Within r2SCAN+U, CoAcO3 (C2/c) is found to have a crystallographic density D_x of 8.94 g/cc and an energy relative to competing phases of -64 meV/atom.

Ba2GaSe3 (P21/m) was studied in r2SCAN, where its crystallographic density D_x equals 4.47 g/cc, its energy relative to competing phases equals 18 meV/atom and its atomization energy per atom equals 4.22 eV/atom.

AlCo6Si (P4/mmm) was studied in r2SCAN, where its crystallographic density D_x equals 7.74 g/cc, its energy relative to competing phases equals 17 meV/atom, its atomization energy per atom equals 4.80 eV/atom and its density of states at the Fermi energy equals 0.40 per eV per atom.

Within r2SCAN, In2Ge3 (P-3) (spin-restricted) is found to have a crystallographic density D_x of 6.01 g/cc, an atomization energy per atom of 3.23 eV/atom and a density of states at the Fermi energy of 0.27 per eV per atom.

Ga3CoCr5 (I4mm) was studied in r2SCAN, where its crystallographic density D_x equals 7.36 g/cc, its atomization energy per atom equals 3.48 eV/atom and its density of states at the Fermi energy equals 0.352 per eV per atom.

Within r2SCAN+rVV10, RbTlGe2Te3 (C2) is found to have a crystallographic density D_x of 5.04 g/cc, an energy relative to competing phases of 158 meV/atom and an atomization energy per atom of 2.95 eV/atom.

Within PBEsol, GaNi3FeGe3 (Pm) is found to have a crystallographic density D_x of 8.29 g/cc, an energy relative to competing phases of 58 meV/atom and a density of states at the Fermi energy of 0.48 per eV per atom.

Within r2SCAN, CuVN2 (Pna21) is found to have a crystallographic density D_x of 5.45 g/cc and an atomization energy per atom of 5.05 eV/atom.

SnNi2PbO6 (R3) was studied in r2SCAN+U, where its crystallographic density D_x equals 7.81 g/cc and its energy relative to competing phases equals 17 meV/atom.

Within r2SCAN, Ti2Mo3Al5 (C2/m) is found to have a crystallographic density D_x of 5.61 g/cc, an energy relative to competing phases of 43 meV/atom, an atomization energy per atom of 4.76 eV/atom and a density of states at the Fermi energy of 0.43 per eV per atom.

In9C20F18 (P1) was studied in r2SCAN+rVV10, where its crystallographic density D_x equals 4.22 g/cc, its energy relative to competing phases equals 31 meV/atom, its atomization energy per atom equals 5.55 eV/atom and its density of states at the Fermi energy equals 0.00 per eV per atom.

Within r2SCAN, Ru7La3 (P-6) is found to have a crystallographic density D_x of 9.13 g/cc, an energy relative to competing phases of 77 meV/atom, an atomization energy per atom of 5.66 eV/atom and a density of states at the Fermi energy of 0.73 per eV per atom.

Sc3MgGeN5 (R3m) was studied in r2SCAN, where its crystallographic density D_x equals 4.37 g/cc, its energy relative to competing phases equals 205 meV/atom and its atomization energy per atom equals 5.56 eV/atom.

Within r2SCAN, SnIn2Ti (P2/m) is found to have a crystallographic density D_x of 7.29 g/cc, an energy relative to competing phases of 27 meV/atom, an atomization energy per atom of 3.37 eV/atom and a density of states at the Fermi energy of 0.41 per eV per atom.

TaZrN3 (Pba2) was studied in r2SCAN, where its crystallographic density D_x equals 8.48 g/cc, its energy relative to competing phases equals -23 meV/atom and its atomization energy per atom equals 7.15 eV/atom.

Within r2SCAN, BaMo2O6 (P4/mmm) is found to have a crystallographic density D_x of 5.85 g/cc, an energy relative to competing phases of 101 meV/atom, an atomization energy per atom of 5.81 eV/atom and a density of states at the Fermi energy of 0.24 per eV per atom.

Mn2WO6 (Cm) was studied in r2SCAN+U, where its crystallographic density D_x equals 5.29 g/cc and its energy relative to competing phases equals 199 meV/atom.

Within r2SCAN, Sr2Ge2Si (Fmmm) is found to have a crystallographic density D_x of 4.21 g/cc, an atomization energy per atom of 3.74 eV/atom and a density of states at the Fermi energy of 0.415 per eV per atom.

Within r2SCAN+rVV10, Fr2Te (Pnma) is found to have a crystallographic density D_x of 6.11 g/cc and an energy relative to competing phases of -159 meV/atom.

Within r2SCAN+rVV10, SO (P212121) is found to have a crystallographic density D_x of 2.09 g/cc, an energy relative to competing phases of 16 meV/atom and an atomization energy per atom of 3.75 eV/atom.

Within r2SCAN+rVV10, Bi5SnMn2La (P21/m) is found to have a crystallographic density D_x of 9.11 g/cc, an energy relative to competing phases of 39 meV/atom, an atomization energy per atom of 3.33 eV/atom and a density of states at the Fermi energy of 0.43 per eV per atom.

Within r2SCAN, ordered Cd0.2Zn0.8O (P3m1) is found to have a crystallographic density D_x of 6.23 g/cc, an energy relative to competing phases of 21 meV/atom, an atomization energy per atom of 3.66 eV/atom and a density of states at the Fermi energy of 0.04 per eV per atom.

Ti3Pd5Mg3O19 (P-1) was studied in r2SCAN+U, where its crystallographic density D_x equals 5.60 g/cc and its energy relative to competing phases equals 102 meV/atom.

NbCo2Te6 (P-3m1) was studied in r2SCAN+rVV10, where its crystallographic density D_x equals 7.47 g/cc, its energy relative to competing phases equals 17 meV/atom, its atomization energy per atom equals 3.82 eV/atom and its density of states at the Fermi energy equals 0.47 per eV per atom.

Within r2SCAN, Ni6Y3N (P21/m) is found to have a crystallographic density D_x of 7.20 g/cc, an energy relative to competing phases of 84 meV/atom, an atomization energy per atom of 5.09 eV/atom and a density of states at the Fermi energy of 0.64 per eV per atom.

ordered PdSe0.5S0.5 (P21/c) was studied in r2SCAN+rVV10, where its crystallographic density D_x equals 7.28 g/cc, its energy relative to competing phases equals 3 meV/atom and its atomization energy per atom equals 4.09 eV/atom.

In experiments on MnP (Pnma), the density is 5.71 g/cm³. orthorhombic MnP was studied in r2SCAN+rVV10, where its crystallographic density D_x equals 5.85 g/cc, its atomization energy per atom equals 4.10 eV/atom and its density of states at the Fermi energy equals 0.464 per eV per atom.

Within r2SCAN, TaSc2CuN4 (P21/c) is found to have a crystallographic density D_x of 6.77 g/cc, an energy relative to competing phases of 40 meV/atom and an atomization energy per atom of 6.36 eV/atom.

Within r2SCAN, AlNiMn (Imma) is found to have a crystallographic density D_x of 5.92 g/cc, an atomization energy per atom of 4.23 eV/atom and a density of states at the Fermi energy of 0.107 per eV per atom.

Al3LuO6 (P63/m) was studied in r2SCAN, where its crystallographic density D_x equals 6.07 g/cc, its energy relative to competing phases equals 124 meV/atom and its atomization energy per atom equals 6.56 eV/atom.

AuPdV (Imm2) was studied in LDA, where its crystallographic density D_x equals 13.77 g/cc, its energy relative to competing phases equals -31 meV/atom and its density of states at the Fermi energy equals 0.70 per eV per atom.

Within r2SCAN, Pt3CrSi2 (P-62m) is found to have a crystallographic density D_x of 13.11 g/cc, an energy relative to competing phases of -14 meV/atom, an atomization energy per atom of 5.62 eV/atom and a density of states at the Fermi energy of 0.18 per eV per atom.